DFT results

Within r²SCAN with HSE06 band edges, zirconium replacing yttrium in O6 W1 Y2 (P212121, No. 19) (4a (0.02, 0.1, 0.47)) (remark: further charges may be stable) is found to have an E(+1/0) - E_VBM of 3.84 eV and an E_CBM - E(+1/0) of 1.15 eV.

Within DFT-r2SCAN, a dilute Ag solute in La3Ir3O11 (Pn-3) (remark: it replaces La; with a chemical potential of -7.81 eV for the replaced atom) is found to have a solution enthalpy referenced to the pure solute element of 1.64 eV.

Within DFT-HSE06, carbon replacing oxygen in Li5 O5 Ta1 (C2/m, No. 12) (2d site at (0, 0.5, 0.5)) (remark: further charges may be stable) is found to have an E(+4/+2) - E_VBM of 2.38 eV, an E_CBM - E(+4/+2) of 2.99 eV, an E(+2/+1) - E_VBM of 2.54 eV, an E_CBM - E(+2/+1) of 2.83 eV, an E(+1/-1) - E_VBM of 3.08 eV and an E_CBM - E(+1/-1) of 2.29 eV.

Ge vacancy in ZnGeAsP (Cc) was studied in DFT-HSE06 (remark: further charges may be stable), where its E(+2/0) - E_VBM equals 0.00 eV, its E_CBM - E(+2/0) equals 1.60 eV, its E(0/-2) - E_VBM equals 1.37 eV, its E_CBM - E(0/-2) equals 0.24 eV, its E(-2/-4) - E_VBM equals 1.52 eV and its E_CBM - E(-2/-4) equals 0.09 eV.

the Cl1 Cr1 O3 Rb1(1 0 -1) surface (P21/c, No. 14) (Cl termination above a half layer of O and CrO, from the bulk band edges) was studied in DFT-r2SCAN, where its VBM depth below vacuum equals 7.93 eV.

Within DFT-HSE06, the (010) surface of Sr5CaSe6 (C2/m) (ending in Sr2Se2 over SrCaSe2, from the bulk band edges) is found to have an electron affinity of 1.94 eV.

Within r²SCAN+rVV10 with HSE06 band edges, chlorine replacing oxygen in Br1 H1 O1 Rb2 (P21/m, No. 11) (under the most favorable growth conditions for the defect) is found to have a midgap formation energy of 2.74 eV.

Tungsten replacing antimony in Li3 O4 Sb1 (P2/c, No. 13) was studied in DFT-HSE06, where its E(+1/0) - E_VBM equals 3.78 eV, its E_CBM - E(+1/0) equals 1.36 eV, its E(0/-1) - E_VBM equals 4.78 eV and its E_CBM - E(0/-1) equals 0.36 eV.